Calculated properties

compound & theory & length of the newly formed Al–N bond in the second product [angstrom] & MBO(Al–N) for the new bond in the second product & Hirshfeld (stockholder) charge on the second product's Al atom [e] \\
\hline
gas-phase ligand exchange Mo(N(CH3)2)4 + Al(CH3)3 → Mo(N(CH3)2)3(CH3) + Al(N(CH3)2)(CH3)2 & ωB97X-D3(BJ) & 1.78 & 1.14 & 0.57 \\